DFT results

1. low-cristobalite SiO2(101) (single-silanol coverage: 4.9 nm⁻²), band of the Si-O stretch of O bonded to Si and Ta (mixed with the motion of the slab's own bonds; one mode per cell) at the reacting site before the step Ta-O-H* + HfCl4 → Ta-O-HfCl3* + HCl (earlier: TaCl5 binds at O-H and loses Cl as HCl, then H2O replaces the grafted group's Cl with OH, releasing HCl (four times)), computational cell 1.6 nm² in area: r2SCAN+rVV10 (remark: such values missed their lab check in r2SCAN+rVV10) harmonic vibrational frequency 1042 cm-1, ν̃_harm with H replaced by ²H 1040 cm-1
2. wurtzite GaN (P6_3mc), vacancy–silicon complex (VGa–SiGa), charge 0, C1 symmetry, local vibrational mode: the 5th highest of 7, in a phonon gap: DFT-r2SCAN (remark: its lab check passed, but had no case like this; the ground state's spin is unsure) harmonic frequency 452 cm-1, ω_harm (defect ²⁸Si → ³⁰Si) 449 cm-1, harmonic frequency ω with nitrogen-15 substituted for one nitrogen-14 atom at a distance of 1.70 Å from the defect's silicon 447 cm-1
3. clean (111) surface of iridium, band of the antisymmetric deformation of CH3 bonded to N (mixed with the umbrella of CH3 bonded to N; the higher in wavenumber of 2 such; 16 modes per cell) at the reacting site after the step Ti(NMe2)4 → Ti(NMe2)3* + NMe2*, computational cell 1.0 nm² in area: DFT-PBEsol (remark: such values missed their lab check in r2SCAN+rVV10; the product may have lower forms) mean harmonic wavenumber weighted by IR intensity 1403 cm-1
4. amorphous InGaZnO4 with 6.9 OH per nm², band of the Ga-O stretch of O bonded to Ga and Si (mixed with the antisymmetric Si-Cl stretch of Cl bonded to Si; one mode per cell) at the reacting site before the step O-H* + O-Si(SiCl3)Cl2* → (O)2Si(SiCl3)Cl* + HCl (earlier: Si2Cl6 binds at O-H and loses Cl as HCl; SiCl3 = trichlorosilyl), 1.2 nm² cell: r2SCAN+rVV10 (remark: such values missed their lab check in r2SCAN+rVV10; one small patch, and a learned potential made the glass) harmonic vibrational frequency 577 cm-1, ν̃_harm with H replaced by ²H 575 cm-1
5. clean (0001) surface of ruthenium, gain peak (mostly the antisymmetric C-H stretch of CH3 bonded to Si) in the infrared difference spectrum (after less before, reacting groups only, field normal to the surface, 20 cm-1 line width) of the step SiHMe3 → SiMe3* + H*, computational cell 1.0 nm² in area: r2SCAN+rVV10 (remark: such values missed their lab check in r2SCAN+rVV10; the product may have lower forms) harmonic vibrational frequency 3086 cm-1
6. AlN(10-10), with one NH2 on each top Al and one H on each top N, band of the symmetric Hf-N stretch of NH2 bonded to Hf (one mode per cell) at the reacting site before the step N-H* + N-Hf(NH2)3* → (N)2Hf(NH2)2* + NH3 (earlier: HfCl4 binds at N-H and loses Cl as HCl, then NH3 replaces the grafted group's Cl with NH2, releasing HCl (three times)), 0.9 nm² cell: rev-vdW-DF2 harmonic vibrational frequency 581 cm-1
7. hexagonal La2O3, silicon atom occupying a lanthanum lattice site (SiLa), charge +1, nearly C3v symmetry, local vibrational mode: the 2nd highest of 3, mostly of atoms other than the defect's Si: PBEsol at r2SCAN's lattice (remark: its lab check passed, but had no case like this) harmonic frequency 774 cm-1
8. zinc-blende GaAs (F-43m), O on As's site next to Zn on Ga's site, charge 0, C3v symmetry, local vibrational mode: the 2nd highest of 2: PBEsol at r2SCAN's lattice (remark: may lie within the host's longitudinal optical band) harmonic vibrational frequency (64-site supercell, single k-point) 278 cm-1
9. bare Mo(110), band of the up-and-down vibration of H bonded to three Mo (mixed with the in-plane vibration of H bonded to three Mo; one mode per cell) at the reacting site after the step BH3 → BH2* + H*, 1.1 nm² cell: r2SCAN+rVV10 (remark: such values missed their lab check in r2SCAN+rVV10; the product may have lower forms) harmonic vibrational frequency 1173 cm-1, ν̃_harm with H replaced by ²H 833 cm-1
10. molybdenite (MoS2) (P6_3/mmc), tungsten–carbon complex (WMo–CS), 2H polytype, at the measured lattice, charge 0, Cs symmetry, local vibrational mode: the 2nd highest of 3: DFT-PBEsol harmonic frequency 614 cm-1
11. MgO (Fm-3m), nitrogen–boron complex (NO–BMg), charge -2, C4v symmetry, local vibrational mode: the only one, mainly a stretch of B-N: PBEsol at r2SCAN's lattice (remark: its lab check passed, but had no case like this) harmonic frequency 1349 cm-1
12. cubic Y2O3, zirconium–silicon complex (ZrY–SiY), charge -2, C1 symmetry, local vibrational mode: the only one found about its light atoms, mainly a stretch of O-Si: RPBE at r2SCAN's lattice (remark: its lab check passed, but had no case like this) harmonic frequency 652 cm-1